HSE06 gives B3N2P (space group I-4m2) ((110) biaxial strain, ε = +0.75%) a calculated Eg of 2.24 eV.